First-principles data

compound; space group; system; functional; strain energy per atom [meV per atom]; uniaxial stress σ (positive in tension) [GPa]
NaBiHf2O6; R3; +2% uniaxial strain along [11-20]; DFT-r2SCAN; 3.196; 3.841